Compound; Space group; Theory; Result
La1 Mg4 Y5; P4/mmm, no. 123; DFT (r2SCAN); "main component V_zz of the EFG tensor at La -6.01 ×10²¹ V/m²; asymmetry parameter of the electric field gradient at La 0.00; size of the La NMR quadrupolar coupling C_Q 29.9 MHz; frequency of the uppermost La NQR line 6.41 MHz"
Sc3 Sn1; P63/mmc, no. 194; DFT (r2SCAN); "main component V_zz of the EFG tensor at Sc -1.54 ×10²¹ V/m²; asymmetry parameter of the electric field gradient at Sc 0.43; size of the Sc NMR quadrupolar coupling C_Q 8.21 MHz; frequency of the uppermost Sc NQR line 1.73 MHz; main component V_zz of the EFG tensor at Sn -0.15 ×10²¹ V/m²; asymmetry parameter of the electric field gradient at Sn 0.00"
As1 Ba1 Pt3; Cmcm, no. 63; DFT (r2SCAN); "main component V_zz of the EFG tensor at Ba 1.39 ×10²¹ V/m²; asymmetry parameter of the electric field gradient at Ba 0.83; size of the Ba NMR quadrupolar coupling C_Q 7.93 MHz; frequency of the uppermost Ba NQR line 4.39 MHz; main component V_zz of the EFG tensor at As -6.46 ×10²¹ V/m²; asymmetry parameter of the electric field gradient at As 0.81"
Ru4 Sc1 Zr3; R-3m, no. 166; DFT (r2SCAN); "main component V_zz of the EFG tensor at Sc 0.07 ×10²¹ V/m²; asymmetry parameter of the electric field gradient at Sc 0.00; size of the Sc NMR quadrupolar coupling C_Q 0.354 MHz; frequency of the uppermost Sc NQR line 0.076 MHz"
Cu3B7O13Cl; F-43c; r²SCAN+U; "main component V_zz of the EFG tensor at Cu -19.9 ×10²¹ V/m²; asymmetry parameter of the electric field gradient at Cu 0.00; size of the Cu NMR quadrupolar coupling C_Q 106 MHz; frequency of the uppermost Cu NQR line 52.8 MHz; main component V_zz of the EFG tensor at Cl 0.00 ×10²¹ V/m²"
C1 O5 Yb2; Cmcm, no. 63; DFT (r2SCAN); "main component V_zz of the EFG tensor at C 2.86 ×10²¹ V/m²; asymmetry parameter of the electric field gradient at C 0.17"
Pt12CuIn3; P4/mmm; DFT (r2SCAN); "main component V_zz of the EFG tensor at Cu 0.35 ×10²¹ V/m²; asymmetry parameter of the electric field gradient at Cu 0.00; size of the Cu NMR quadrupolar coupling C_Q 1.87 MHz; frequency of the uppermost Cu NQR line 0.936 MHz"
Co1 La2 Mg4 Rh1; Amm2, no. 38; DFT (r2SCAN); "main component V_zz of the EFG tensor at Co -4.38 ×10²¹ V/m²; asymmetry parameter of the electric field gradient at Co 0.47; size of the Co NMR quadrupolar coupling C_Q 44.5 MHz; frequency of the uppermost Co NQR line 9.31 MHz; main component V_zz of the EFG tensor at Rh 10.9 ×10²¹ V/m²; asymmetry parameter of the electric field gradient at Rh 0.95"
Ag1 Ba1 Cr1 Se3; P21/m, no. 11; DFT (r2SCAN); "main component V_zz of the EFG tensor at Cr -1.31 ×10²¹ V/m²; asymmetry parameter of the electric field gradient at Cr 0.49; size of the Cr NMR quadrupolar coupling C_Q 4.76 MHz; frequency of the uppermost Cr NQR line 2.47 MHz"
quadruple perovskite BiMn7O12; Cm, no. 8; r²SCAN+U; "main component V_zz of the EFG tensor at Bi -19.5 ×10²¹ V/m²; asymmetry parameter of the electric field gradient at Bi 0.08; size of the Bi NMR quadrupolar coupling C_Q 199 MHz; frequency of the uppermost Bi NQR line 33.1 MHz"
SrSnIrO6; P-31c; DFT (r2SCAN); "main component V_zz of the EFG tensor at O 7.14 ×10²¹ V/m²; asymmetry parameter of the electric field gradient at O 0.43; size of the O NMR quadrupolar coupling C_Q 4.42 MHz; frequency of the uppermost O NQR line 1.28 MHz"
K1 Se2 V1; R-3m, no. 166; DFT (r2SCAN); "main component V_zz of the EFG tensor at K -2.45 ×10²¹ V/m²; asymmetry parameter of the electric field gradient at K 0.00; size of the K NMR quadrupolar coupling C_Q 3.58 MHz; frequency of the uppermost K NQR line 1.79 MHz; main component V_zz of the EFG tensor at V 7.23 ×10²¹ V/m²; asymmetry parameter of the electric field gradient at V 0.00"
Se2 Sn2 Te1; Immm, no. 71; r²SCAN+rVV10; "main component V_zz of the EFG tensor at Sn 8.66 ×10²¹ V/m²; asymmetry parameter of the electric field gradient at Sn 0.11; main component V_zz of the EFG tensor at Te -54.3 ×10²¹ V/m²; asymmetry parameter of the electric field gradient at Te 0.34; main component V_zz of the EFG tensor at Se -10.2 ×10²¹ V/m²; asymmetry parameter of the electric field gradient at Se 0.14"
Au2SiS3; Cmc21; r²SCAN+rVV10; "main component V_zz of the EFG tensor at Si 1.53 ×10²¹ V/m²; asymmetry parameter of the electric field gradient at Si 0.69"
Cd1 Cs1 F6 Mo1; Imma, no. 74; r²SCAN+U; "main component V_zz of the EFG tensor at Cs -0.034 ×10²¹ V/m²; asymmetry parameter of the electric field gradient at Cs 0.59; size of the Cs NMR quadrupolar coupling C_Q 0.0028 MHz; frequency of the uppermost Cs NQR line 0.0006 MHz; main component V_zz of the EFG tensor at Cd -6.65 ×10²¹ V/m²; asymmetry parameter of the electric field gradient at Cd 0.99"
Ra2TaMoO6; Fm-3m; r²SCAN+U; "main component V_zz of the EFG tensor at Mo -0.103 ×10²¹ V/m²; asymmetry parameter of the electric field gradient at Mo 0.00; size of the Mo NMR quadrupolar coupling C_Q 0.055 MHz; frequency of the uppermost Mo NQR line 0.017 MHz; main component V_zz of the EFG tensor at O 4.13 ×10²¹ V/m²; asymmetry parameter of the electric field gradient at O 0.04"